{"compound": "K2Li4UO6", "space_group": "P-3m1", "method": "r2SCAN + spin-orbit coupling", "spin-orbit-induced spin splitting in the valence band [meV]": 0.00, "linear spin-splitting coefficient for holes [eV Å]": 0.00, "spin-orbit-induced spin splitting in the conduction band [meV]": 0.00, "linear spin-splitting coefficient of the conduction band [eV Å]": 0.00}
{"compound": "chalcopyrite TlCuSe2", "method": "DFT (r2SCAN)", "second-order elastic constant C11 [GPa]": 69.4, "second-order elastic constant C12 [GPa]": 47.6, "second-order elastic constant C13 [GPa]": 46.5, "second-order elastic constant C33 [GPa]": 70.0, "second-order elastic constant C44 [GPa]": 29.0, "second-order elastic constant C66 [GPa]": 29.5}
{"compound": "rubidium thallium vanadium oxide (Rb3TlV2O8)", "space_group": "No. 164", "method": "r2SCAN + spin-orbit coupling", "spin-orbit-induced spin splitting in the valence band [meV]": 0.00, "linear spin-splitting coefficient for holes [eV Å]": 0.00, "spin-orbit-induced spin splitting in the conduction band [meV]": 0.00, "linear spin-splitting coefficient of the conduction band [eV Å]": 0.00}
{"compound": "LaClF2", "space_group": "No. 63", "method": "DFT (r2SCAN)", "ΔHf [eV/atom]": -3.93}
{"compound": "strontium calcium nickel silicide (SrCaNiSi)", "space_group": "No. 160", "method": "r2SCAN+rVV10", "R(450 nm) [%]": 49, "R(550 nm) [%]": 45, "R(633 nm) [%]": 57, "R(650 nm) [%]": 57}
{"compound": "C20H18Br4Cl2I2N2O2", "space_group": "No. 2", "method": "r2SCAN+rVV10", "average atomic basin volume of carbon from Bader analysis [Å3]": 9.7, "average atomic basin volume of hydrogen from Bader analysis [Å3]": 6.1, "average atomic basin volume of oxygen from Bader analysis [Å3]": 15.7, "average atomic basin volume of nitrogen from Bader analysis [Å3]": 11.1, "average atomic basin volume of iodine from Bader analysis [Å3]": 50.9, "average atomic basin volume of bromine from Bader analysis [Å3]": 32.9}
{"compound": "La2Pt4GeSb3", "space_group": "No. 115", "method": "DFT (r2SCAN)", "calculated electronic band gap Eg with SOC included [eV]": 0.00}
{"compound": "intermetallic Sr2AgSn5", "space_group": "No. 107", "method": "DFT (r2SCAN)", "unscreened Drude plasma energy [eV]": 4.19, "smallest eigenvalue of the unscreened plasma frequency tensor [eV]": 2.41, "lowest volume plasmon energy Ep [eV]": 11.95, "localized surface plasmon resonance quality factor −ε1/ε2 at 633 nm": 0.27, "opaque-surface solar absorptance α_sol [%]": 35, "daylight transmission at 10 nm thickness [%]": 23}
{"compound": "Cu6IrO8Cl", "space_group": "Fm-3m", "method": "r2SCAN+U", "net magnetization [μB/atom]": 0.00}
{"compound": "half-Heusler NbRuSb", "space_group": "F-43m", "method": "r2SCAN shifted to the HSE06 gap", "long-wavelength refractive index": 4.20, "high-frequency dielectric constant ε∞": 17.7, "n(589 nm)": 5.49, "direct absorption onset at α = 1 μm⁻¹ [eV]": 2.33, "calculated energy difference ΔE (absorption onset minus band gap) [eV]": 1.31, "direct absorption onset at α = 10 μm⁻¹ [eV]": 2.41}
{"compound": "thallium silver rhodium fluoride (TlAgRhF6)", "space_group": "No. 149", "method": "DFT (r2SCAN)", "principal EFG component Vzz at the F site [×10²¹ V/m²]": 15.3, "asymmetry parameter of the electric field gradient at F": 0.52}
{"compound": "lanthanum rhodium palladium antimonide (La2Rh3PdSb4)", "space_group": "No. 115", "method": "DFT (r2SCAN)", "average atomic basin volume of lanthanum from Bader analysis [Å3]": 22.7, "average atomic basin volume of rhodium from Bader analysis [Å3]": 21.1, "average atomic basin volume of palladium from Bader analysis [Å3]": 20.4, "average atomic basin volume of antimony from Bader analysis [Å3]": 22.8}
{"compound": "Ag2UO2F4", "space_group": "No. 12", "method": "DFT (r2SCAN)", "number of electrons in occupied 4d states per Ag atom": 9.9, "centre of gravity of the occupied Ag 4d states with respect to the top of the valence band [eV]": -0.79, "number of electrons in occupied 6d states per U atom": 1.5, "centre of gravity of the occupied U 6d states with respect to the top of the valence band [eV]": -4.36, "number of electrons in occupied 5f states per U atom": 2.5, "centre of gravity of the occupied U 5f states with respect to the top of the valence band [eV]": -2.60}
{"compound": "Cs3Ga3V4O16", "space_group": "P-1", "method": "DFT (r2SCAN)", "ΔE(VB1–VB2) [eV]": 0.13}
{"compound": "Na2H2P2O7·6H2O", "space_group": "No. 15", "method": "r2SCAN+rVV10", "me* at 13° from the (100) plane normal [m_e]": 0.54, "electron mass transverse to that direction [m_e]": 0.52}
{"compound": "molybdenum manganese boride (MoMnB2)", "space_group": "No. 38", "method": "DFT (r2SCAN)", "average Bader charge of Mo [e]": 0.76, "average Bader charge of Mn [e]": 0.73, "average Bader charge of B [e]": -0.75}
{"compound": "intermetallic Sr4RhBi", "space_group": "No. 15", "method": "DFT (r2SCAN)", "dNN(Sr–Rh) [angstrom]": 3.07, "dNN(Sr–Bi) [angstrom]": 3.47}
{"compound": "AgPb(BF4)F2", "space_group": "P1", "method": "r2SCAN+rVV10", "average atomic basin volume of silver from Bader analysis [Å3]": 19.6, "average atomic basin volume of lead from Bader analysis [Å3]": 21.5, "average atomic basin volume of boron from Bader analysis [Å3]": 1.0, "average atomic basin volume of fluorine from Bader analysis [Å3]": 14.3}
{"compound": "Sr2La6Cu3TiO16", "space_group": "No. 65", "method": "DFT (r2SCAN)", "a-axis hole effective mass [m_e]": 1.7, "m*h,b [m_e]": 20}
{"compound": "Ca3RhIn", "space_group": "Fmmm", "method": "DFT (r2SCAN)", "color coordinate L*": 81, "colour parameter a*": 0.00, "colour coordinate b*": 8, "chroma in the CIE L*a*b* colour space": 8}
{"compound": "rubidium gold mercury oxide (Rb8Au2HgO)", "space_group": "No. 2", "method": "DFT (r2SCAN)", "intraband plasma frequency [eV]": 1.28, "√⟨v_F²⟩ [×10⁵ m/s]": 2.90, "ρ0 × λ [×10⁻¹⁶ Ω m²]": 93.0, "smallest intraband plasma frequency [eV]": 1.06, "maximum plasma frequency [eV]": 1.48, "resistivity scaling figure of merit ρλ for the best axis [×10⁻¹⁶ Ω m²]": 72.9}
{"compound": "Ti3Mo13", "space_group": "Amm2", "method": "DFT (r2SCAN)", "ΔHf [eV/atom]": -0.10}
{"compound": "K2Mg[B6O7(OH)6]2·4H2O", "space_group": "No. 2", "method": "DFT (r2SCAN)", "calculated lowest direct bandgap [eV]": 6.26}
{"compound": "CsCoO2", "space_group": "Cmce", "method": "r2SCAN+U", "average Bader charge of Cs [e]": 0.86, "average Bader charge of Co [e]": 1.55, "average Bader charge of O [e]": -1.20}